First-principles data

Compound & Symmetry & Case & Functional & Remark & Result & experiment \\
\hline
Hf2VC3 & C2/m & (100) surface, slab thickness = 6.8 Å & GGA-PBE & - & average distance from each atom to its closest neighbor 2.159 Å; film thickness t from the outermost nuclear positions 4.603 Å; minimum atomic pair distance r_min 2.027 Å & - \\
MgBe3O4 & Cm & neutral magnesium-on-beryllium antisite (site 3 of 3), supercell size: 32 atoms & GGA-PBE & - & average outward relaxation of the first-neighbor shell around the defect 0.181 Å; maximum atomic displacement in the host lattice 0.217 Å & - \\
HfBr4 (hafnium tetrabromide) & P2/c & - & SCAN & doubtful & reciprocal of the direction-averaged inverse hole effective mass 1.216 m0 & - \\
Ti2VMoSi8 & C222 & - & r2SCAN+rVV10 & - & enthalpy of formation -0.5 eV per atom & - \\
NaMnO2 (sodium manganese dioxide) & P-1 & neutral manganese-site vacancy, supercell size: 24 atoms & GGA-PBEsol & - & total magnetic moment per cell 5 Bohr magnetons; largest atomic spin magnetic moment 3.408 Bohr magnetons & - \\
Ca3Ag3SbPAs & P-6 & - & PET-OMAD-S+D3(BJ) (machine-learned potential) & - & enthalpy of formation -0.8 eV per atom & - \\
zinc-blende boron phosphide & - & - & GGA-PBEsol & - & enthalpy of formation -0.4 eV per atom & formation enthalpy -27.6 kcal/mol (cubic, 298 K) \\
TiPI & P3m1 & phosphorus-site selenium, substituted fraction x = 1/9 & LDA & doubtful: the run may have ended in a false, metastable or unconverged electronic or spin state & total magnetic moment per cell 0.012 Bohr magnetons; largest atomic spin magnetic moment 0.003 Bohr magnetons & - \\
HfMoSi & Pnma & (010) surface, 3.5 Å film & GGA-PBEsol & - & surface energy 2.7 J/m2 & - \\
alpha-quartz germania & P3221 & (0001) surface, slab thickness = 7.7 Å & HSE & - & computed minimum vertical band gap 4.267 eV & bulk GeO2 (hexagonal, quartz type, P3121): band gap 6.6 eV \\
δ-AuSn & P63/mmc & - & GGA-PBEsol & - & enthalpy of formation -0.2 eV per atom & formation enthalpy -30.5 kJ/mol (hexagonal, 298 K) \\
In (indium) & I4/mmm & (110) surface, slab thickness = 9.7 Å & r²SCAN & - & average DOS within approximately ±0.2 eV of the Fermi level 0.442 states/eV per atom & - \\
ordered CsBr0.75Cl0.25 & Im-3m & - & GGA-PBEsol & - & reciprocal of the direction-averaged inverse hole effective mass 1.031 m0; Hill-averaged shear modulus G_H 9.74 GPa; VRH-averaged elastic modulus E 24.38 GPa; highest phonon frequency at q = 0 for the cell used in the calculation 86.81 cm⁻¹; ΔE_mix vs. Pm-3m CsCl and Pm-3m CsBr 5.494 meV per atom; Hill-averaged Poisson ratio 0.252 & - \\
GaAl2As3 & Imm2 & (100) surface, slab thickness = 4.0 Å & PW91 & - & ionization energy 5.4 eV & - \\
Ta6Mo & C2/m & (001) surface, slab thickness = 21.7 Å & EAM (force field) & - & surface energy 2.4 J/m2 & - \\
ordered W0.8Mo0.2 & C2/m & (100) surface, slab thickness = 19.3 Å & GGA-PBEsol & - & computed energy band gap 0.0 eV & - \\
Zr4NbC3N2 & Imm2 & - & rSCAN & - & average DOS within approximately ±0.4 eV of the Fermi level 0.278 states/eV per atom & - \\
ordered WGe0.5Si1.5 & Amm2 & - & PET-MAD-S 1.6 (machine-learned potential) & - & enthalpy of formation -0.2 eV per atom & - \\
TiSnO4 & I-4m2 & (100) surface, slab thickness = 7.6 Å & rigid-ion Morse (force field) & - & surface energy 1.7 J/m2 & - \\
MgGa2GeN4 & Pmm2 & neutral germanium-on-gallium antisite, 32-site supercell, all Δμ = 0 relative to the elemental phases & GGA-PBEsol & - & E_form 1.7 eV & - \\
La2LuYO6 & Pm & - & LDA & - & atomic volume 14 Å³ per atom & - \\
In3PSb2 & Imm2 & (010) surface, slab thickness = 6.7 Å & HSE06+D3(BJ) & - & computed energy band gap 0.9 eV & - \\
L10-ordered MnGa & - & (110) surface, slab thickness = 3.8 Å & GGA-PBE & - & average DOS within approximately ±0.2 eV of the Fermi level 1.012 states/eV per atom; near-E_F spin polarization -62.44 %; largest atomic spin magnetic moment 3.377 Bohr magnetons & - \\
In3GaN3As & P3m1 & (11-20) surface, slab thickness = 3.6 Å & GGA-PBEsol & - & average distance from each atom to its closest neighbor 2.044 Å; film thickness t from the outermost nuclear positions 3.261 Å; minimum atomic pair distance r_min 1.839 Å & - \\
Ta2NbWAl12 & Pmmm & neutral aluminum-site vacancy (site 2 of 6), supercell size: 32 atoms & GGA-PBEsol & - & average DOS within approximately ±0.4 eV of the Fermi level 0.251 states/eV per atom & - \\
NaCl (table salt) & - & film, in (001) orientation,, thickness ≈ 14 Å & GGA-PBE & - & ionization energy 6.7 eV & - \\
Ga6Te2Se3S & - & two-dimensional structure & HSE & - & computed energy band gap 2.4 eV & - \\
GeMg2Se3 & P-3m1 & - & GGA-PBEsol & - & atomic volume 22 Å³ per atom & - \\
ordered W0.5Mo0.5O3 & P4cc & molybdenum-site vanadium, substituted fraction x = 1/4 & HSE & doubtful: the moment doesn't fit the electron count, so bands are partly filled on this k-mesh & computed widest DOS gap near the Fermi level E_F 0.756 eV; computed energy gap between occupied and unoccupied states 0.000 eV; total magnetic moment per cell 0.500 Bohr magnetons; largest atomic spin magnetic moment 0.097 Bohr magnetons & - \\
CoPdSi2 & P21 & (100) surface, slab thickness = 9.2 Å & GGA-PBE & - & average DOS within approximately ±0.2 eV of the Fermi level 0.459 states/eV per atom & - \\
WMo2ReS8 & Imm2 & - & GFN1-xTB (tight binding) & doubtful: it relaxed to a cell whose proportions differ from the given one's by over 8% & average DOS within approximately ±0.4 eV of the Fermi level 0.241 states/eV per atom & - \\
Al4HfZrC5 & R3m & carbon-site nitrogen (site 4 of 5), substituted fraction x = 1/15 & r²SCAN & - & lattice constant a 3.315 Å; unit-cell parameter c 40.84 Å; average distance from the dopant site to its 5 nearest neighbors 2.050 Å; change in cell volume per atom -0.933 % & - \\